Simulation summary

GW (G0W0@PBE) run on rock-salt NaF in No. 225, biaxially strained by -1% in the (111) plane finished: theoretical minimum direct energy gap = 10.49 eV [expt.: unstrained NaF (Fm-3m): band gap = 11.5 eV (approximate)]
CHGNet 0.3.0 (machine-learned potential) run on NaTiNBr in R3m, -1% biaxial strain in the (11-20) plane finished: strain energy = 1.071 meV per atom, average in-plane stress (tensile positive) = -1.091 GPa
GGA-PBE run on Ni₂STe in No. 187 (remark: doubtful) finished: lattice parameter c = 5.263 angstrom
DFT-LDA run on GeSiO₄ in No. 82, biaxially strained by +2.25% in the (001) plane finished: cell volume per atom = 15 Å^3/atom
HSE06@PBE run on BiSbTe3, sheet, +1.5% uniaxial strain in its plane, at right angles to a shortest lattice vector, other dimensions held finished: theoretical band gap = 1.1 eV
GGA-PBE run on TiPrO₃ in No. 167, biaxially strained by -1% in the (0001) plane finished: cell volume per atom = 12 Å^3/atom
DFT-LDA run on Al₂Pt in No. 123 finished: electronic density of states near the Fermi level (within about 0.2 eV) = 0.417 states/eV per atom, ⟨vF⟩ = 7.974 10⁵ m/s
MEAM (force field) run on Ni₅Fe₂ in No. 12 finished: polycrystalline shear modulus in the Voigt-Reuss-Hill approximation = 78.59 GPa, Young's modulus (Voigt–Reuss–Hill average) = 205.8 GPa, Hill-averaged Poisson ratio = 0.309, speed of sound (longitudinal, polycrystalline) = 5.786 km s⁻¹, aggregate shear-wave velocity VS = 3.039 km s⁻¹, Debye temperature derived from elastic moduli = 451.0 K
GGA-PBE run on Zn2SnGeN4 in Pc, +1.5% uniaxial strain along [001], other dimensions held finished: strain energy = 2.132 meV per atom, longitudinal stress in uniaxial tension (+) or compression (−) = 3.714 GPa
PBEsol+U run on ZnCdSSe in No. 156, biaxially strained by +2% in the (0001) plane finished: cell volume per atom = 24 Å^3/atom
GGA-PBEsol run on SrSnF2I2, sheet, on the lattice of CaSnF2I2 (remark: doubtful) finished: E_vac − E_CBM = 3.8 eV
GGA-PBE run on ZnMgO₂ in No. 31, [010] axis strained by -3%, remaining dimensions unchanged (remark: without LO-TO splitting) finished: maximum zone-center phonon frequency (no LO-TO splitting) = 553 cm^-1